| Formula | Symmetry | Theory | Remark | ΔE$_{mix}$ vs. C2/m Sc$_{3}$S$_{4}$ and C2/m Lu$_{3}$S$_{4}$ [meV atom⁻¹] |
|---|---|---|---|---|
| Lu$_{2}$ScS$_{4}$ | #8 | WC | doubtful: it includes the strain energy of another functional's geometry | 2.306 |